First-principles data

1. TmScS₃ [R32]: r2SCAN meta-GGA cell volume per atom 22.7 A^3/atom